Computed values

| compound | symmetry | system | theory | remark | result |
|---|---|---|---|---|---|
| alpha-quartz SiO2 | P3221 | F-vacancy pair (FO–VSi), charge +1, C1 symmetry, atom: the defect's O, with 1 O and 1 Si as neighbours | r²SCAN | further local modes may be missing | largest eigenvalue of the on-site force-constant matrix (all other atoms held fixed) 33.3 eV/Å²; on-site force constant along the intermediate principal axis (all other atoms fixed) 19.8 eV/Å²; self-force constant along the softest principal axis with the rest of the lattice frozen 7.20 eV/Å² |
| yttrium–niobium neutral-atom pair in isolation | - | zero of energy at infinitely separated atoms, lowest electronic state obtained | scalar-relativistic r²SCAN | not checked against measurements; the basis may hold a barely bound electron too tightly | pair interaction energy at an interatomic distance of 0.35 Å 6590.3 eV |
| gaseous SeH(SiMe3) | - | name: hydrido(trimethylsilyl)selenium | ωB97X-D3(BJ) | - | E_ZPE 3.267 eV |
| unsupported 6-cation-layer ZrO2 (-111) slab cleaved from the monoclinic P21/c phase | - | bare, doped with 2 N for O and 1 O vacancy per 44 Å² cell, dopants in the outermost cation layer | r²SCAN+rVV10 | this method missed its lab check | energy of segregation from the center of the slab (negative if exothermic) -0.543 eV per N |